DFT results

CuAu-ordered GaAlAs₂, Pd replacing Ga (PdGa), alloy with an ordered atomic arrangement | HSE | nearest-neighbour Pd–As distance, charge state +1: 2.45 angstrom | off-center distance of the Pd dopant, charge state +1: 0.02 angstrom | nearest-neighbour Pd–As distance, charge state 0: 2.44 angstrom | off-center distance of the Pd dopant, charge state 0: 0.07 angstrom | nearest-neighbour Pd–As distance, charge state -1: 2.46 angstrom | off-center distance of the Pd dopant, charge state -1: 0.07 angstrom